DFT results

| Formula | Symmetry | Functional | Calculated band gap [eV] |
|---|---|---|---|
| PbB2Se4 | I422 | LDA | 1.72 |